Simulation summary

[ωB97X-D3(BJ)] gaseous GaMe(SiMe3)⁺, singlet, cation of: methyl(trimethylsilyl)gallium: q_Hirshfeld(Ga) = 0.67 e, Hirshfeld fragment charge of the CH3 ligand = 0.00 e, Hirshfeld charge on the trimethylsilyl ligand = 0.33 e
[r²SCAN ΔSCF] amorphous InGaZnO4 (cooled at 270 K/ps), O atom (of a hydroxyl; neighbours Zn at 2.05 Å (which has 4 O), In at 2.22 Å (5 O), In at 2.25 Å (6 O); H at 0.966 Å; 0.97 Å from the defect) at interstitial H (charge +1; as a hydroxyl; nearest metals Zn at 2.5 Å, In at 2.8 Å, In at 2.8 Å, Ga at 3.0 Å and In at 3.1 Å) (remark: a learned potential made the glass; without the cell's charged background, about 0.2 eV higher per unit of positive charge): ΔBE(O 1s) relative to the O mean in the defect-free film = 1.81 eV
[HSE06 on r²SCAN geometries] amorphous In-Zn oxide (In:Zn = 2:1), H atom (neighbours In at 1.88 Å (which has 4 O), In at 2.00 Å (5 O); nearest O at 2.78 and 2.88 Å) at an O vacancy holding one H (charge +1; as H on metal; the missing O was bonded to 3 In; nearest metals In at 2.0 Å, In at 2.1 Å, In at 2.8 Å, In at 3.3 Å and In at 3.7 Å) (remark: such values missed their lab check, which had only other elements; a learned potential made the glass): ²H quadrupole coupling C_Q (eQV_zz/h) = 0.069 MHz, EFG asymmetry parameter η = 0.03
[ωB97M-V//ωB97X-D3(BJ)] gaseous GeClBr, name: bromochlorogermylene: ionisation energy (vertical) = 10.14 eV